Simulation summary

formula & method & remark & log K value for the reaction at 25 °C \\
\hline
reaction of [MoOF(OH)3]⁻ with HF in water to give [MoOF2(OH)2]⁻ and H2O & r2SCAN-D4/SMD//B3LYP-D4 with 12 explicit outer waters & not checked against measurements, and ωB97M-V/SMD's mean absolute error on binding constants is 1.8 log units & 3.6 \\